Computed values

a-InGaZnO4 (cooling rate 3 K/ps), O atom (bonded to 2 In, 1 Ga and 1 Zn; to 2 In and 2 Zn without the defect; 2.67 Å from the defect) at interstitial H (charge -1; as H on metal; nearest metals In at 1.9 Å, Zn at 1.9 Å, Zn at 2.5 Å, In at 3.2 Å and In at 3.3 Å) by HSE06 on r2SCAN geometries (remark: such values missed their lab check; a learned potential made the glass; usually not the lowest form at this charge; includes a lasting rearrangement of the glass; the sign means little, as η is near 1) -> electric quadrupole coupling constant C_Q of the O-17 nucleus -1.20 MHz